Calculated properties

With PBE0-D3(BJ) on r2SCAN+rVV10 geometries, we obtain for the reaction Si-N + HBr → Si-Br + H-N of one molecule with one Si-N bond in a-Si4O5N2 (single 1.62 Å bond picked for low TS energy, attacked Si 4-fold coordinated by N, leaving N 2-fold coordinated by Si, bond angle at that N 142°) (remark: the same calculation in r2SCAN+rVV10 missed its lab check on reaction energies; a learned potential made the glass; the attacked bond doesn't fully break) a reaction energy (from the free gas and the empty glass, negative if favourable) of -0.87 eV.
Calculations on the reaction O-H* + GaMe2(OiPr) → O-GaMe(OiPr)* + CH4 (first ligand exchange) on hydroxylated β-Ga2O3(010), with 5.8 terminal OH and 5.8 bridging OH per nm² (1.37 nm² cell) with HSE06-D3(BJ)//r2SCAN+rVV10 (remark: not checked against measurements; a surface atom is also pulled from its site; other bonds change too) yield a reaction energy (from the separated reactants to the separated products) of -2.40 eV and a desorption energy of the gaseous product of 0.14 eV.
With RPBE//rev-vdW-DF2, we obtain for the reaction ZrCp2Cl* → ZrCpCl* + (Cp)* on Al-terminated D023-ZrAl3(110) (remark: this method puts whole depositions too far uphill) a reaction energy (each species adsorbed separately) of -0.22 eV.
With optB88-vdW//rev-vdW-DF2, we obtain for the decomposition of surface-bound HCOOH to surface-bound CHOH and O on Mo(321) with 3.6 coadsorbed N(CH3)2 per nm² (periodic surface cell of 1.11 square nanometres) (remark: not checked against measurements; an adsorbed state may be short-lived) a reaction energy (each species adsorbed separately) of -0.90 eV.
Calculations on AlFI2(a) → AlI2(a) + F(a) on the Al-terminated (100) face of NiAl with rev-vdW-DF2 (remark: this method puts whole depositions too far uphill; an adsorbate has partly split) yield a reaction energy (each species adsorbed separately) of -0.04 eV.
With rev-vdW-DF2//r2SCAN+rVV10, we obtain for the etch step (*N)2SiF2 + F2(g) → (*N)SiF3 + *NF (F2 breaking the Si-N back bond; once the site has reacted with 1 HF) on a-Si3N4 (4.3 F nm⁻², 4.3 NH nm⁻²) (at the silicon atom that originally has 1.58 and 1.58 Å Si-F bonds and 1.72 and 1.74 Å Si-N bonds, losing the 1.74 Å bond, 1.16 nm² per cell) (remark: not checked against measurements; its edge-sharing tetrahedra may be unusually reactive; one patch of a glass that a learned potential made; one site of one small amorphous model; the surface is metastable, as it has a lower form) a reaction energy (from the separated reactants to the product) of -3.51 eV.
With rev-vdW-DF2, we obtain for the reaction MoH(Cp)* → MoH* + (Cp)* on Mo/Si-terminated tetragonal MoSi2(110) (remark: this method puts whole depositions too far uphill) a reaction energy (each species adsorbed separately) of 2.22 eV.
With r2SCAN+rVV10, we obtain for the etch step (*Si)2(*SiH)SiH + F2(g) → (*Si)(*SiH)SiHF + *SiF (F2 breaking the Si-Si back bond; doped with P; P in place of a subsurface Si, two bonds from the site) on (2×1)-reconstructed Si(100) surface with each dimer atom capped by a single H (lateral cell size: 1.18 nm²) (remark: not checked against measurements; a state is metallic, and so sensitive to the k-mesh; for very heavy doping, and the dopant's effect is uncertain by about 0.1 eV) a reaction energy (from the separated reactants to the product) of -6.86 eV.